Formula; System; Method; Remark; Result
NH2/NH-terminated a-Si3N4 (4.3 NH2 nm⁻², 4.3 NH nm⁻²); "etch step (*N)SiF3 + HF(g) + HF(g) → *NH + HF(g) + SiF4(g) (HF breaking the last Si-N back bond, with a second HF as the proton's relay; once the site has reacted with 2 HF), at the Si that starts bonded to F at 1.57, F at 1.58, F at 1.59 and N at 1.68 Å, whose 1.68 Å bond breaks, 1.16 nm² cell"; r2SCAN+rVV10; "its edge-sharing tetrahedra may be unusually reactive; one patch of a glass that a learned potential made; one site of one small amorphous model; the reference surface relaxed to a lower form; the surface is metastable, as it has a lower form"; "highest occupied level of the slab (after the step, with any gaseous product gone, relative to vacuum) -4.67 eV; lowest unoccupied level of the slab (after the step, with any gaseous product gone, relative to vacuum) -0.76 eV; change in the cell's outward dipole (after the step, with any gaseous product gone, from the surface before the step) 0.28 e Å"
AlN(0001) with F:Al(top) = 3:4; etch step *AlF + *N + HF(g) + HF(g) → *AlF-F + *N-H + HF(g) (HF splitting its H-F bond over AlF and N, with a second HF as the proton's relay), at a site with one N that starts bonded to Al at 1.91, Al at 1.93, Al at 1.94 and Al at 1.95 Å, 1.00 nm² cell; r2SCAN+rVV10; "one edge is a state of the slab's back; the polar slab has an unscreened field"; "highest occupied level of the slab (before the step, relative to vacuum) -8.38 eV; lowest unoccupied level of the slab (before the step, relative to vacuum) -4.91 eV"
α-cristobalite SiO2(101) with 4.9 Cl per nm²; "etch step (*O)SiCl3 + Cl2(g) → *OCl + SiCl4(g) (Cl2 breaking the last Si-O back bond; once the site has reacted with 2 HCl), 1.63 nm² cell"; r2SCAN+rVV10; -; "highest occupied level of the slab (before the step, relative to vacuum) -8.26 eV; lowest unoccupied level of the slab (before the step, relative to vacuum) -1.70 eV; highest occupied level of the slab (after the step, with any gaseous product gone, relative to vacuum) -7.92 eV; lowest unoccupied level of the slab (after the step, with any gaseous product gone, relative to vacuum) -3.87 eV"